Cu2TlGa5 (P4/nmm) / DFT-r2SCAN / atomic volume 18.4 Å^3/atom
TaH₂ (P6₃mc) / DFT-r2SCAN / atomic volume 7.7 Å^3/atom
BeThN₂ (R3̄m) / r2SCAN+rVV10 / formation energy -1.49 eV/atom
CsLi₄BrCl₄ (Amm2) / DFT-r2SCAN (remark: without LO-TO splitting) / highest-frequency Γ mode without LO–TO splitting 399 cm^-1